NaTl2AlF6 in Fm-3m, #225 | HSE06 | calculated widest gap near the Fermi level 5.679 eV | calculated gap between filled and empty levels 5.679 eV